Simulation summary

Task: estimate the DFT (r2SCAN) result for cubic ZrSrO<sub>3</sub> (space group Pm-3m).
Answer: heat of formation -3.60 eV atom⁻¹
When ZrSrO3 (Pnma) is measured, the formation enthalpy is -1778.2 kJ/mol (298 K).

Q: What does PBE+D3(BJ) give for TaWSe4 (space group P-3m1)?
A: The heat of formation is -0.67 eV atom⁻¹.

Q: What does DFT (PBE) give for RuNbBa<sub>2</sub>O<sub>6</sub> (space group Fm-3m)?
A: The heat of formation is -2.45 eV atom⁻¹.

Q: What does PET-MAD-S 1.6 (machine-learned potential) give for HfTi3N4 (space group R-3m)?
A: The heat of formation is -1.96 eV atom⁻¹.